{"formula": "Pd2LaMgGe2", "sg": "No. 164", "case": "(10-10) face, 11.2 Å film", "xc": "r2SCAN", "work function Φ [eV]": 4.38}
{"formula": "NiMgSi", "sg": "No. 129", "case": "neutral magnesium self-interstitial (Mg(i)), 48-atom cell, from the pure elements", "xc": "r2SCAN", "remark": "doubtful: a label or description may not fit the structure that was computed", "E_f [eV]": 1.07}
{"formula": "ZrCu2Tl2S4", "sg": "No. 12", "case": "(010) face, 3.7 Å film", "xc": "LDA", "electron affinity (EA) [eV]": 4.50}
{"formula": "CoFe8", "sg": "No. 139", "xc": "r2SCAN", "unit cell dimension a [Å]": 8.562, "lattice parameter c [Å]": 2.854, "D_calc [g/cm³]": 8.028, "mean nearest-neighbor separation [Å]": 2.456, "minimum nearest-neighbour distance [Å]": 2.451}
{"formula": "Ta3Te5Se", "sg": "No. 8", "xc": "HSE06+D3(BJ)", "density of states within about 0.4 eV of the Fermi energy [states/eV per atom]": 0.264, "formation energy referenced to the C2/m phases of TaTe2 and TaSe2 [meV/atom]": 0.287}
{"formula": "InAg2", "sg": "No. 189", "case": "indium-site aluminum (Al(In)) (site 1 of 2), 1 in 9", "xc": "HSE06", "remark": "doubtful: the k-mesh, or the interpolation on it, may be too coarse", "density of states within about 0.4 eV of the Fermi energy [states/eV per atom]": 0.264}
{"formula": "MgLiH3", "sg": "No. 148", "case": "(11-20) face, 5.0 Å film", "xc": "PBEsol", "electron affinity (EA) [eV]": 2.23}
{"formula": "Y6GaAs2", "sg": "P-62m", "xc": "PET-MAD-S 1.6 (machine-learned potential)", "remark": "doubtful: the cell is unstable against strain in DFT", "B_0 [GPa]": 63}
{"formula": "Ga6La3SiGe5", "sg": "No. 146", "xc": "PET-OMat-S (machine-learned potential)", "shear modulus (VRH average) [GPa]": 33.79, "Young's modulus (Voigt–Reuss–Hill average) [GPa]": 85.45, "max. Γ phonon freq. (computed cell) [1/cm]": 271.0, "formation energy referenced to the P-3m1 phases of LaGa2Ge2 and LaGa2Si2 [meV/atom]": -0.806, "ν_VRH": 0.264, "longitudinal sound velocity v_l (polycrystalline) [km/s]": 4.240}
{"formula": "BiHf4AsP2", "sg": "No. 187", "case": "(11-20) face, 7.5 Å film", "xc": "HSE06", "calculated energy band gap [eV]": 0.00}
{"formula": "CuPd3Fe", "sg": "No. 63", "case": "(001) face, 5.8 Å film", "xc": "PBEsol", "work function Φ [eV]": 4.86}
{"formula": "Sn2GaFe3", "sg": "No. 191", "case": "neutral tin vacancy (V(Sn)), 36-atom cell", "xc": "r2SCAN+rVV10", "net spin magnetization integrated over the cell [Bohr magnetons]": 0.000, "largest atomic spin magnetic moment [Bohr magnetons]": 2.534}
{"formula": "V5Ga3", "sg": "I-4m2", "case": "neutral Ga vacancy (next to 2 Ga and 10 V), 32-atom cell", "xc": "r2SCAN", "mean radial shift ⟨Δr⟩ of the defect's first neighbours (negative if inward) [Å]": -0.040, "largest displacement magnitude among host-lattice atoms [Å]": 0.103}
{"formula": "BiZnCu", "sg": "No. 63", "case": "two-dimensional (2D) nanosheet, 1 layer", "xc": "r2SCAN", "remark": "doubtful", "work function Φ [eV]": 3.94}
{"formula": "Ti4CrN5", "sg": "I4/mmm", "xc": "PBEsol", "remark": "not the ground state; without LO-TO splitting", "ω_max(Γ) [1/cm]": 615}
{"formula": "NiPd3Si4", "sg": "No. 6", "case": "neutral silicon vacancy (V(Si)) (site 3 of 4), 32-atom cell", "xc": "MS0", "density of states within about 0.4 eV of the Fermi energy [states/eV per atom]": 0.244}
{"formula": "NiPdHf2Si4", "sg": "No. 6", "xc": "r2SCAN+SOC", "density of states within about 0.4 eV of the Fermi energy [states/eV per atom]": 0.447}
{"formula": "MgCe6Sn", "sg": "P4/mmm", "xc": "PBEsol+SOC", "net magnetic moment μ [Bohr magnetons per atom]": 0.46}
{"formula": "MnCuYGe2", "sg": "No. 119", "case": "neutral germanium-on-manganese antisite (Ge(Mn)), 25-atom cell", "xc": "HSE12s", "density of states within about 0.4 eV of the Fermi energy [states/eV per atom]": 0.294, "spin polarisation near the Fermi level [%]": -28.28, "net spin magnetization integrated over the cell [Bohr magnetons]": 15.02, "largest atomic spin magnetic moment [Bohr magnetons]": 4.129}
{"formula": "PtSnO4", "sg": "No. 12", "case": "two-dimensional (2D) nanosheet, 2 layers", "xc": "LDA", "electron affinity (EA) [eV]": 5.67}
{"formula": "In3La10Sb3", "sg": "No. 189", "xc": "r2SCAN+rVV10", "density of states within about 0.4 eV of the Fermi energy [states/eV per atom]": 1.026}
{"formula": "Bi2AuPd3Sb6", "sg": "No. 148", "case": "(0001) face, 7.4 Å film", "xc": "HSE06", "remark": "doubtful: it includes the strain energy of another functional's geometry", "surface energy γ [J/m2]": 0.71}
{"formula": "Na3AuCo4O8", "sg": "Imm2", "xc": "r2SCAN", "conduction-band effective mass [m0]": 0.98}
{"formula": "Sn2Pd9Fe", "sg": "No. 123", "xc": "PBEsol", "density of states within about 0.4 eV of the Fermi energy [states/eV per atom]": 0.651, "spin polarisation near the Fermi level [%]": -14.95, "largest atomic spin magnetic moment [Bohr magnetons]": 3.393}